GGA-PBEsol predicts that the neutral V_Ge defect (site 4 of 6) in Ge11Si [C2] (Si-rich environment, 48 atoms per supercell) (remark: doubtful) has a formation energy of 2.08 eV. GGA-PBEsol gives Ga3In2NiY3(10-10) surface [P-62m] (6.1 Å thin film) a density of states within about 0.2 eV of the Fermi level of 0.860 states/eV per atom. HSE predicts that Sn2CuNiPd4 [Pmmm] has a formation energy of -0.49 eV per atom. GGA-PBEsol predicts that BiCuCa [P-62m] has a density of states within about 0.2 eV of the Fermi level of 0.075 states/eV per atom, a shear modulus (Hill average) of 30.63 GPa, a Young's modulus (Hill average) of 77.84 GPa, an elastic constant C11 of 84.86 GPa, an elastic constant C12 of 31.51 GPa and an elastic constant C13 of 45.87 GPa. MACE-MPA-0+D3(BJ) (machine-learned potential) predicts that the Sr_Ti defect in half-Heusler PtTiGe [F-43m] (1 out of 8) has a substitution energy of 2.11 eV. HSE gives AgRbF2(11-20) surface [R-3m] (12.3 Å thin film) a calculated smallest direct gap of 4.159 eV. optB88-vdW gives a thin film exposing the (110) face of InNiPdY (approximately 9 Å thick) a work function of 3.59 eV. r²SCAN gives FeIr5 [Cm] a density of states within about 0.2 eV of the Fermi level of 0.967 states/eV per atom, a spin polarisation near the Fermi level of 12.36 % and a largest spin moment on one atom of 3.261 μB. HSE gives Fe2MnF8 [I-42m] (remark: not the ground state) a volume of 11.7 Å³ per atom. r²SCAN predicts that Al3Rh [P63/mmc] has a lattice constant a of 4.255 Å, a lattice constant c of 7.744 Å, a density of 5.028 g/cm³, a mean distance to the nearest neighbour of 2.502 Å and a shortest distance between two atoms of 2.457 Å. GGA-PBEsol gives SiSnBi [Cm] a lattice constant a of 5.054 Å, a lattice constant b of 5.070 Å, a lattice constant c of 6.258 Å, a density of 8.047 g/cm³, a mean distance to the nearest neighbour of 2.963 Å and a mean distance from Si to its 12 nearest neighbours of 3.180 Å. DFT-LDA predicts that GaAl5PAs2Sb3 [Cm] (remark: doubtful: it includes the strain energy of another functional's geometry) has an energy of mixing from Ga6PAs2Sb3 and Al6PAs2Sb3 in the Cm structure of 9.083 meV/atom.